Simulation summary

HfSTe (Aem2), +2.25% shear strain between [001] and [010] by r2SCAN+D3(BJ) -> density of states within about 0.2 eV of the Fermi level 0.130 states/eV per atom, energy relative to the unstrained cell 1.859 meV/atom, shear stress 0.964 GPa
KCd2Hg2As3 (R-3m) by r2SCAN-L -> density of states within about 0.2 eV of the Fermi level 0.047 states/eV per atom
Au4Li4Ge (I4/mmm) by r2SCAN+SOC -> density of states within about 0.2 eV of the Fermi level 0.299 states/eV per atom
SrMoS3 (Pm-3m, no. 221), at a pressure of 4.5 GPa by HSE03 -> density of states within about 0.2 eV of the Fermi level 0.431 states/eV per atom
Nb3Pd4 (I4/mmm, no. 139) by DFT-r2SCAN -> density of states within about 0.2 eV of the Fermi level 0.740 states/eV per atom
Pt2In3 (P-3m1, no. 164), uniaxial strain ε = -1.5% along [0001] by WC -> density of states within about 0.2 eV of the Fermi level 0.254 states/eV per atom
ordered Sn0.5Ge0.125Si0.375 (Cm, no. 8) by LAK -> density of states within about 0.2 eV of the Fermi level 0.016 states/eV per atom
cubic Sc3In by DFT-r2SCAN -> density of states within about 0.2 eV of the Fermi level 1.851 states/eV per atom, mean Fermi velocity 1.885 10⁵ m/s, shear modulus (Hill average) 33.24 GPa, Young's modulus (Hill average) 85.02 GPa, elastic constant C11 94.05 GPa, elastic constant C12 49.11 GPa
TaPd7 (I4/mmm) by TM -> density of states within about 0.2 eV of the Fermi level 0.450 states/eV per atom
W5Co (Cmmm, no. 65) by HSE12 -> density of states within about 0.2 eV of the Fermi level 0.320 states/eV per atom, spin polarisation near the Fermi level 24.53 %, largest spin moment on one atom 2.125 μB
fcc Al, at a pressure of 5 GPa by DFT (LDA) -> density of states within about 0.2 eV of the Fermi level 0.374 states/eV per atom, mean Fermi velocity 14.78 10⁵ m/s
Rh2CuAl3 (P4/mmm, no. 123) by SCAN -> density of states within about 0.2 eV of the Fermi level 0.225 states/eV per atom
CdMoN2 (P63mc, no. 186), uniaxial strain ε = -1.5% along [0001] by revTPSS -> density of states within about 0.2 eV of the Fermi level 0.135 states/eV per atom
SrNiRuGe2 (I-4m2) by r2SCAN-L -> density of states within about 0.2 eV of the Fermi level 0.359 states/eV per atom
Bi2Te3-type In2Te3 (R-3m, no. 166), strained +4.5% in shear between [1-100] and [11-20] by HSE06+D3(BJ) -> density of states within about 0.2 eV of the Fermi level 0.179 states/eV per atom, energy relative to the unstrained cell 4.981 meV/atom, shear stress 1.236 GPa
HfTi3Si2Ge2 (Pm, no. 6), +1.5% [001] uniaxial strain, lateral dimensions fixed by DFT-r2SCAN -> density of states within about 0.2 eV of the Fermi level 0.298 states/eV per atom, energy relative to the unstrained cell 2.275 meV/atom, uniaxial stress, positive in tension 3.179 GPa